Simulation summary

Within PBEsol, antipolar orthorhombic (Pbca) HfO2 with La on 3.12% of the cation sites, Sc on 3.12% of the cation sites and compensating vacancies on 1.56% of the O sites (stress-free, one quasi-random Hf30LaScO63 cell) (remark: not checked against measurements) is found to have a shortest pseudocubic lattice parameter of 4.998 Å, an intermediate-length cell edge in the pseudocubic setting of 5.070 Å and a pseudocubic long-axis length of 5.228 Å.

Within PBEsol on rescaled r2SCAN geometries, a freestanding (001) thin film (t = 0.59 nm) of NbAs (space group I41md, no. 109) (4 atomic layers, unlike faces with the top one Nb-terminated, with 8.3 O atoms/nm² adsorbed in an ordered layer on the top face, 300 K, current along the less conductive in-plane <100> axis) (remark: not checked against measurements) is found to have a Sharvin conductance per unit width with EF shifted by -0.2 eV of 3.43 G₀/nm, a Sharvin conductance per unit width with EF shifted by -0.1 eV of 2.96 G₀/nm, a Sharvin conductance per unit width with EF shifted by +0.1 eV of 3.19 G₀/nm and a Sharvin conductance per unit width with EF shifted by +0.2 eV of 3.36 G₀/nm.

Within DD-r2SCAN, interstitial H in wurtzite GaN (space group P63mc) (in its lowest form at each charge) (remark: not checked against measurements) is found to have a charge-state -1 relaxation volume, Fermi level pinned to the valence band edge of 3.9 Å³, a relaxation volume in charge state -1 with the Fermi level at the conduction band minimum of -2.1 Å³, a dΔE_f/dε for (001) in-plane biaxial strain (positive in tension), q = -1, εF = 0 at the VBM of -11 meV/% and a strain derivative of the defect formation energy under uniaxial tension along [100], charge state -1, Fermi level at the VBM of -4 meV/%.

Within optB88-vdW//rev-vdW-DF2, the reaction AlH3Cl* + ScCl2* → AlH2Cl* + ScHCl2* on the Al/Sc-terminated Al3Sc(111) surface (remark: this method puts whole depositions too far uphill) is found to have a reaction energy at infinite separation of the adsorbed species of -0.32 eV.

Within RPBE//r2SCAN+rVV10, the etch step (*Si)2(*SiH)Si(NH2) + HF(g) + H2O(g) → (*Si)2(*SiH)SiF + H2O(g) + NH3(g) (HF replacing NH2, with H2O as the proton's relay) on Si(100)-(2×1) fully covered by NH2–Si–Si–H dimers, all oriented the same way within the row (1.18 nm² cell) (remark: r2SCAN+rVV10 missed its lab check on barriers) is found to have an E_act (adsorbed reactants → TS) of 0.46 eV, a transition-state energy relative to the separated reactants of -0.13 eV, a reverse activation energy relative to the adsorbed products of 0.90 eV and an overall reaction barrier, taken as the greatest climb from any state to a later one on the energy profile including desorption of 0.46 eV.

Within r²SCAN, a Zn atom (neighbours O at 1.90, 1.96 and 1.97 Å; nearest metal Zn at 2.73 Å; 3.1 Å from the defect) at an O vacancy holding one H (charge 0; as H on metal; the missing O was bonded to 2 In and 2 Zn; nearest metals Zn at 2.0 Å, In at 2.1 Å, In at 2.4 Å, Zn at 3.0 Å and Zn at 3.1 Å) in amorphous In-Zn mixed oxide with a molar In-to-Zn ratio of 1:3 (remark: not checked against measurements; a learned potential made the glass; the isotropic part lacks core polarization; this form is never the stable one in HSE06) is found to have a Fermi contact term a_iso for ⁶⁷Zn of 21.5 MHz, a smallest-magnitude principal value of the ⁶⁷Zn hyperfine tensor of 10.8 MHz, a ⁶⁷Zn hyperfine coupling Ayy (intermediate-magnitude principal value) of 18.1 MHz and a largest-magnitude ⁶⁷Zn A-tensor principal component of 35.6 MHz.

F atom transfer from adsorbed TiF3 to the Al-terminated Al3Ti(110) surface, leaving TiF2* was studied in harmonic transition-state theory on r2SCAN+rVV10//rev-vdW-DF2 (remark: the same calculation in rev-vdW-DF2 missed its lab check on barriers; may include the slab's own magnetism), where its log₁₀ of the forward rate constant kf (s⁻¹) at 200 °C equals 5.0, its log₁₀ of the forward rate constant kf (s⁻¹) at 300 °C equals 6.4 and its log₁₀ of the forward rate constant kf (s⁻¹) at 400 °C equals 7.4.

A Zn atom (bonded to 5 O; to 4 O without the defect; 2.77 Å from the defect) at interstitial H (charge +1; as a hydroxyl; nearest metals Ga at 2.5 Å, In at 2.6 Å, In at 2.6 Å, Zn at 2.8 Å and In at 2.9 Å) in amorphous oxide with a metal composition of In:Ga:Zn = 2:1:1 was studied in LAK on r2SCAN geometries (remark: such values missed their lab check; a learned potential made the glass), where its ⁶⁷Zn quadrupole coupling C_Q (eQV_zz/h) equals -28.3 MHz.

Within a mean-field microkinetic model on RPBE//rev-vdW-DF2 (worse than guessing on published processes), thermal ALD of TiSi2 on Si-terminated C54-TiSi2(111) from TiF4, then SiCl4, then H2 (doses: 10 Pa for 2 s then 100 Pa for 10 s then 100 Pa for 10 s, with 5 s purges) (remark: this model missed its lab check; some by-products' volatility is assumed; saturation is unsure, as dense layers rebuild the surface; no growth of TiSi2; that may be false, as this functional puts deposition too far uphill) is found to have a net per-cycle Si growth at 100 °C of 0.00 atoms/nm², a net per-cycle Ti growth at 100 °C of 0.00 atoms/nm², a net per-cycle Si growth at 200 °C of 0.00 atoms/nm², a net per-cycle Ti growth at 200 °C of 0.00 atoms/nm², a net per-cycle Si growth at 300 °C of 0.00 atoms/nm² and a net per-cycle Ti growth at 300 °C of 0.00 atoms/nm².

The point defect S(N) in β-Si3N4 (in its lowest form at each charge) was studied in HSE06 (remark: not checked against measurements), where its charge-state +1 relaxation volume, Fermi level pinned to the valence band edge equals 11.6 Å³, its relaxation volume in charge state +1 with the Fermi level at the conduction band minimum equals 13.8 Å³, its dΔE_f/dε for (001) in-plane biaxial strain (positive in tension), q = +1, εF = 0 at the VBM equals -409 meV/% and its strain derivative of the defect formation energy under uniaxial tension along [100], charge state +1, Fermi level at the VBM equals -118 meV/%.

A Ga atom (bonded to 4 O at 1.84 to 1.90 Å) in amorphous Ga-Zn oxide (Ga:Zn = 2:1) (defect-free, quenched sample 1) was studied in r²SCAN (remark: such values missed their lab check; a learned potential made the glass), where its ⁷¹Ga QCC (C_Q) equals 16.2 MHz and its EFG asymmetry parameter η equals 0.38.

Within RPBE//rev-vdW-DF2, HN(CH3)2 adsorbed on Al-terminated RuAl(100) (remark: the same calculation in rev-vdW-DF2 missed its lab check) is found to have an energy of adsorption (negative = exothermic) of -0.47 eV and a reaction energy to form it from the gases CH4, NH3 and H2 of 1.72 eV.